Compound	System	Theory	Remark	Result
an O vacancy with added 2 H near the interface of amorphous HfO2 on amorphous InGaZn4O7	0.9 Å into the amorphous InGaZn4O7 from interface 2	TASK	one site in one model; the glass itself may hold the carrier; the passivant doesn't stay bonded at the defect; a nearby site is lower; a lower state of another sort isn't counted; includes a wider rearrangement of the stack; the same calculation in HSE06 missed its lab check	transition level above valence band of amorphous InGaZn4O7 (+4/+2) 0.27 eV
H interstitial near the amorphous Al2O3/amorphous InGaZn4O7 interface	on the a-InGaZn4O7 side, 2.2 Å from interface 1, bonds: 1 O at charge +1, 2 Ga at charge -1	HSE06	one site in one model; a metastable level; the glass itself may hold the carrier; this method missed its lab check	transition level above valence band of amorphous InGaZn4O7 (0/-1) 1.59 eV; transition level below conduction band of amorphous InGaZn4O7 (0/-1) 0.88 eV; transition level above valence band of amorphous Al2O3 (0/-1) 1.38 eV; transition level below conduction band of amorphous Al2O3 (0/-1) 4.05 eV